Computed values

[r2SCAN meta-GGA] Pt-Cu-Al compound Pt2CuAl6 in P-3m1, trigonal: cell parameter a = 4.111 Å, unit-cell parameter c = 10.28 Å, theoretical density = 6.797 g/cc, nearest-neighbor distance averaged over all atoms = 2.521 Å
[HSE06+D3(BJ)] BiRhI6 (bismuth rhodium iodide) in C2, monoclinic, -1.5% uniaxial strain along [100]: calculated direct band gap = 1.992 eV, strain energy = 0.709 meV atom⁻¹, uniaxial tensile stress (negative in compression) = -0.429 GPa
[MACE-MPA-0 (machine-learned potential)] HfNb3S6 (hafnium niobium sulfide) in R-3, rhombohedral: modulus of rigidity (Hill average) = 29.34 GPa, Young's modulus E in the Hill approximation = 73.18 GPa, elastic stiffness c11 = 75.69 GPa, elastic stiffness c12 = 22.45 GPa, elastic stiffness c13 = 35.63 GPa, elastic stiffness c33 = 106.8 GPa
[r2SCAN meta-GGA] YAlCO in R-3m, rhombohedral: lowest q = 0 optical phonon frequency ν_opt (minus sign if imaginary) = 109.3 cm-1, relative permittivity εr (electronic contribution, averaged over directions) = 7.495, polarization-averaged long-wavelength refractive index = 2.738
[MS-B86bl] β-Sn: calculated band-gap energy = 0.0 eV [observed: band gap = 0 eV (a metal, no gap)]
[EAM (force field)] NiPt3 in Pmmm, on the lattice of NiCu3: lowest q = 0 optical phonon frequency ν_opt (minus sign if imaginary) = 66.68 cm-1
[DFT (PBEsol)] Si2CGe in P-4m2, tetragonal: lowest q = 0 optical phonon frequency ν_opt (minus sign if imaginary) = 75.57 cm-1
[SOGGA11] HfNbMo2C4 (hafnium niobium molybdenum carbide) in Pmm2, orthorhombic: electronic DOS in a window of about ±0.2 eV centered on the Fermi energy = 0.457 states/eV per atom
[DFT (PBEsol)] ThNBr in P4/nmm, tetragonal (remark: doubtful: it relaxed to a cell whose proportions differ from the given one's by over 8%): lowest q = 0 optical phonon frequency ν_opt (minus sign if imaginary) = 78.18 cm-1
[DFT-LDA] KScSeTe in R3m, rhombohedral: calculated band-gap energy = 0.6 eV
[r2SCAN meta-GGA] TiNb3 in Fm-3m: electronic DOS in a window of about ±0.2 eV centered on the Fermi energy = 1.710 states/eV per atom, average vF = 4.197 10⁵ m/s, ħω_p (directional average) = 7.652 eV, direction-averaged resistivity scaling figure of merit (ρ0λ) = 4.204 10⁻¹⁶ Ω m²
[DFT (PBEsol)] Ca6ZrSe8 in Fm-3m, +2.4% biaxial strain in the (111) plane, other dimensions held: static εr = 15